Calculated properties

AgIn2Te3At [Cm] by r2SCAN+rVV10 -> effective mass of electrons 0.18 mₑ
ordered Mg0.2Cd0.8Se [I-4] by r2SCAN+rVV10 -> ratio of bulk modulus to shear modulus 3.57, longitudinal sound velocity v_L 3.76 km/s, transverse sound velocity 1.70 km/s, average speed of sound 1.91 km/s, Θ_D 188 K, minimum lattice thermal conductivity κ_min 0.43 W/(m K)
Cu2PtGa [F-43m] by DFT-r2SCAN -> formation energy -0.31 eV atom⁻¹
Zr5Ga2Sn2 [Cmce] by DFT-r2SCAN -> zirconium 4d occupation number per atom 3.0, centroid of the occupied Zr 4d PDOS (E_F = 0) -1.59 eV, gallium 4s occupation number per atom 1.1, centroid of the occupied Ga 4s PDOS (E_F = 0) -6.56 eV, gallium 4p occupation number per atom 2.4, centroid of the occupied Ga 4p PDOS (E_F = 0) -2.09 eV
K5ZnO2Te [P4/mmm] by r2SCAN+rVV10 -> Zn–O nearest-neighbor distance 1.78 angstrom, K–O nearest-neighbor distance 2.70 angstrom, K–Te nearest-neighbor distance 3.61 angstrom
TlTiSn2Cl8 [P-1] by r2SCAN+U+rVV10 -> net magnetization 0.08 μ_B/atom
VMoTe4 [P-6m2] by r2SCAN+rVV10 shifted to the HSE06 gap -> theoretical absorption onset energy minus bandgap 0.41 eV, direct optical absorption onset E_onset at 10 μm⁻¹ 1.35 eV, α_dir(589 nm) 28 per μm, ideal solar conversion efficiency of a 0.5 micron thick PV cell without phonon-assisted absorption 10.3 %
FrAu3Se2 [P-3m1] by r2SCAN+rVV10 -> formation energy -0.46 eV atom⁻¹
RhAuZn2 [P4/mmm] by DFT-r2SCAN -> zz component of the Rh electric-field-gradient tensor in its principal axis system 0.54 ×10²¹ V/m², electric field gradient asymmetry η at the rhodium nucleus 0.00, zz component of the Zn electric-field-gradient tensor in its principal axis system 1.30 ×10²¹ V/m², electric field gradient asymmetry η at the zinc nucleus 0.00, magnitude of the Zn quadrupole coupling constant 3.84 MHz, highest Zn NQR frequency 1.15 MHz
La5CoIn [P4/mmm] by DFT-r2SCAN -> net magnetization 0.00 μ_B/atom
ordered CaGa0.5Al0.5 [Cmcm] by DFT-r2SCAN -> interband imaginary permittivity ε″ at 3 eV 8.2, interband imaginary permittivity ε″ at 5 eV 6.3
Nb3CrGa2C2 [P3m1] by DFT-r2SCAN (remark: metallic, and in good metals electrons carry most of the heat) -> ratio of bulk modulus to shear modulus 1.74, longitudinal sound velocity v_L 6.46 km/s, transverse sound velocity 3.69 km/s, average speed of sound 4.10 km/s, Θ_D 507 K, minimum lattice thermal conductivity κ_min 1.3 W/(m K)
Pt4Sn5 [P63/mmc] by DFT-r2SCAN -> cell volume per atom 21.1 Å^3/atom
BaSr2As4 [Fdd2] by r2SCAN+rVV10 -> ratio of bulk modulus to shear modulus 1.69, longitudinal sound velocity v_L 3.83 km/s, transverse sound velocity 2.20 km/s, average speed of sound 2.45 km/s, Θ_D 235 K, minimum lattice thermal conductivity κ_min 0.48 W/(m K)
Ca2YIn9 [P4/mmm] by DFT-r2SCAN -> zz component of the Ca electric-field-gradient tensor in its principal axis system 0.21 ×10²¹ V/m², electric field gradient asymmetry η at the calcium nucleus 0.00, magnitude of the Ca quadrupole coupling constant 0.206 MHz, highest Ca NQR frequency 0.044 MHz, zz component of the Y electric-field-gradient tensor in its principal axis system -1.25 ×10²¹ V/m², electric field gradient asymmetry η at the yttrium nucleus 0.00
Co4Cu [I4/m] by DFT-r2SCAN -> net magnetization 1.48 μ_B/atom